Simulation summary

r2SCAN+rVV10 on rescaled r2SCAN geometries run on NTi2 (space group #136), V_Ti–Cl complex, Cl next to 5 Ti and 4 N, including the vacancy's formation, Cl taken from Cl2 gas, removed Ti referred to the pure element (remark: not checked against measurements) finished: solution energy (without zero-point energy) = 2.78 eV, solution energy (with zero-point energy from r2SCAN) = 2.81 eV
rev-vdW-DF2 run on isolated Pt atom on a MoS2 monolayer under 3% in-plane biaxial tensile strain (remark: the same calculation in r2SCAN+rVV10 missed its lab check on metal adatoms) finished: adsorption energy from the free atom (negative if bound) = -3.292 eV
rev-vdW-DF2 run on Si(100)-(2×1) with the dangling bond of each dimer atom saturated by H, band of the umbrella of CH3 bonded to C (one mode per cell) at the reacting site after the step Si-H* + Ru(EtCp)(dmpd) → Si-Ru(EtCp)* + Hdmpd (dmpd = 2,4-dimethylpentadienyl), 1.2 nm² cell (remark: the product may have lower forms) finished: harmonic wavenumber = 1356 cm-1
r2SCAN with HSE06 band edges run on MgSe8Zn7 (space group #216), point defect Pt_i, an ordered alloy, in the growth that favours it most, with chemical potentials relative to the elements of -0.18 eV for Pt (remark: a lower state may be missing; not checked against measurements) finished: formation energy with Fermi level at valence band top (charge +2) = 1.52 eV, formation energy with Fermi level at valence band top (charge +1) = 1.51 eV, formation energy with Fermi level at valence band top (charge 0) = 2.23 eV, formation energy with Fermi level at valence band top (charge -1) = 5.24 eV, formation energy with Fermi level in mid gap = 2.23 eV
LAK on r2SCAN geometries run on amorphous InZnO_x (In/Zn = 5/1), O atom (bonded to 3 In and 1 Zn; 3.55 Å from the defect) at an O vacancy (charge 0; the missing O was bonded to 3 In; nearest metals In at 1.6 Å, In at 1.7 Å, In at 2.0 Å and In at 3.8 Å) (remark: such values missed their lab check; a learned potential made the glass; the sign means little, as η is near 1) finished: quadrupole coupling C_Q of ¹⁷O = -2.96 MHz
rev-vdW-DF2 run on amorphous SiO2 surface with 4.1 OH groups per nm², band of the rock of CH3 bonded to Si (mixed with the torsion of OH bonded to Si; the 2nd highest in wavenumber of 3 such; one mode per cell) at the reacting site after the step O-H* + SiMe3(OMe) → O-SiMe2(OMe)* + CH4, 1.5 nm² cell (remark: such values missed their lab check in r2SCAN+rVV10; one small patch, and a learned potential made the glass; the product may have lower forms) finished: harmonic wavenumber = 736 cm-1
r2SCAN on HSE06 geometries run on wurtzite GaN (space group #186), Fe_Ga-N_i pair, charge +2, spin 2, about C1 symmetry, nucleus: Ga with 4 N at 1.94 to 1.97 Å, 3.26 Å from the atom with the most spin (remark: may be spin-contaminated) finished: net spin on the atom (in its Voronoi cell) = 0.011 electrons
HSE06 + one-dimensional multiphonon theory run on zincblende InP, point defect Ag_In, net spin 1 μB at charge -1 and 0 μB at charge -2 (remark: other routes probably dominate; such values missed their lab check badly, and real capture can be far faster) finished: direct multiphonon capture cross-section at 300 K (electron capture at charge -1) = 5.6e-24 cm², direct multiphonon capture cross-section at 450 K (electron capture at charge -1) = 2.8e-22 cm², direct multiphonon capture coefficient at 300 K (electron capture at charge -1) = 2.3e-16 cm³/s, activation energy of the capture cross-section near 300 K (electron capture at charge -1) = 0.26 eV
r2SCAN ΔSCF on r2SCAN+rVV10 geometries run on bare GaAs (110) substrate, surface As atom (bonded to 3 Ga, and to Ti of the adsorbate; 0.2 Å below the adsorbate-free surface's top heavy atom) beside intact adsorbed Ti(NMe2)4, coverage 0.74 per nm² (remark: its lab check passed, but had no case like this; its calibration, in a metal, may not carry over) finished: core-level As 3d5/2 binding energy (from the vacuum level of the adsorbate-free surface, calibrated to one measured line) = 45.22 eV
RPBE//rev-vdW-DF2 run on Ni(cyclo[CCHCHCHCH])(NO) adsorbed on Ni/Si-terminated NiSi(010) (axes b < a < c) (remark: the same calculation in rev-vdW-DF2 missed its lab check; an adsorbate's ring lies on the surface, and has nearly left its metal) finished: formation energy (against Ni(s), CH4(g), NH3(g), H2O(g) and H2(g)) = 8.93 eV
r2SCAN on r2SCAN+rVV10 geometries run on hydroxyl-covered anatase TiO2(001) with a terminal OH density of 4.7 × 10¹⁴ cm⁻², Cl atom (in Cl3Ti; bonded to Ti; one of 2 alike) of the adsorbed product of the step O-H* + TiCl4 → O-TiCl3* + HCl, coverage 0.78 per nm² (remark: the real surface's full reconstruction is left out; the product may have lower forms) finished: Bader charge of Cl (with the core hole, counting its charge) = 0.12 e, adsorbate's gain of Bader electrons with the core hole (which overstates the charge transfer) = 0.27
r2SCAN-D4//ωB97X-D3(BJ) run on gas-phase ligand exchange Rh(EtCp)(cod) + Al(CH3)3 → Rh(CH3)(cod) + Al(EtCp)(CH3)2, cod: 1,5-cyclooctadiene (remark: not checked against measurements) finished: transition-state enthalpy at 298 K (relative to the separated reactants, singlet path, step 1 of 2) = 65.0 kJ/mol
LAK on r2SCAN geometries run on Zn-doped GaAlAs2 (P-4m2, 3.12% of Ga sites substituted, 3.4×10²⁰ cm⁻³), ordered alloy, periodic array of neutral dopants, at the undoped r2SCAN lattice, no spin-orbit coupling (remark: not checked against measurements) finished: band velocity relative to the undoped band's (corrected for the array's band folding, at the Fermi surface) = 0.96, spectral weight kept by the unfolded band (at the Fermi surface) = 91 %, share of the band on Zn (at the Fermi surface) = 2.4 %, share of the band on the replaced atom before doping (at the Fermi surface) = 0.5 %
rev-vdW-DF2 run on β-Si3N4(0001) with NH2 and NH coverages of 6.0 and 6.0 nm⁻², band of the symmetric C-H stretch of CH3 bonded to N (2 modes per cell) at the reacting site after the step N-Hf(NH2)(NMe2)2* + NH3 → N-Hf(NH2)2(NMe2)* + HNMe2 (earlier: Hf(NMe2)4 binds at N-H and loses NMe2 as HNMe2, then NH3 replaces the grafted group's NMe2 with NH2, releasing HNMe2), 1.5 nm² cell (remark: the product may have lower forms) finished: mean length of the stretching bonds = 1.113 Å
HSE run on 4H-CSi (space group #186), V_Si-F_i pair, on the hexagonal site of Si, net spin 1 μB at charge 0 and 2 μB at charge -1 (remark: the spin is unsure; may be a broken-symmetry spin state; such values missed their lab check) finished: emission width at 0 K (electron capture at charge 0) = 0.29 eV, emission width at 0 K (hole capture at charge -1) = 0.36 eV
LDA run on perovskite BaTiO3 supercell of 8 formula units with 1 Ti replaced by W and 1 Ba removed, lowest arrangement found, stress-free, space group R3m, pseudocubic axes a ≤ b ≤ c, single domain at 0 K and fixed strain (remark: the same calculation in r2SCAN+rVV10 missed its lab check; the field probably drives it into or near another form; the cell is polar, so this may be a frozen ferroelectric's response) finished: permittivity between fields of ±1 MV/cm (along c) = 117, polarization induced by 1 MV/cm (along c, in the stiffer sense) = 6.18 μC/cm², energy density stored at 1 MV/cm (along c, in the stiffer sense) = 2.82 J/cm³, polarization induced by 1 MV/cm (along c, in the softer sense) = 14.42 μC/cm², energy density stored at 1 MV/cm (along c, in the softer sense) = 7.10 J/cm³